Calculated properties

formula & system & functional & remark & result \\
\hline
the reaction Ni(Cp)* → Ni* + (Cp)* on Al/Ni-terminated NiAl(110) precovered with 12.8 Al per nm² & 0.94 nm² cell & rev-vdW-DF2 & the barrier may be too high, as the path starts above the reactants' lowest state; the saddle is mainly another motion than the bond's breaking & Ni-C distance in the transition state (breaking bond) 2.14 Å; magnitude of the transition state's imaginary frequency (rigid slab) 80 cm-1; net Bader charge on the adsorbate in the transition state -1.37 e; zero-point correction to the forward barrier -0.06 eV \\
the reaction Ni(cyclo[CCHCHCHCH])(CH2CHCH2)* → Ni(CH2CHCH2)* + cyclo[CCHCHCHCH]* on Ni/Si-terminated NiSi(111) & - & rev-vdW-DF2 & the barrier may be far too high, as the path may not begin at the reactant's lowest pose; DFT didn't follow the whole path & Ni-C distance in the transition state (breaking bond) 2.06 Å; magnitude of the transition state's imaginary frequency (rigid slab) 32 cm-1; net Bader charge on the adsorbate in the transition state -1.53 e; zero-point correction to the forward barrier -0.01 eV \\
Ni(CH₂CHCH₂)₂* + H* -> Ni(CH₂CHCH₂)* + CH₃CHCH₂* on Ni (111) & - & rev-vdW-DF2 & the saddle is only one stage's, and another may be higher; DFT didn't follow the whole path & Ni-C distance in the transition state (breaking bond) 2.07 Å; C-H distance in the transition state (forming bond) 1.51 Å; magnitude of the transition state's imaginary frequency (rigid slab) 967 cm-1; net Bader charge on the adsorbate in the transition state -0.45 e; zero-point correction to the forward barrier -0.02 eV \\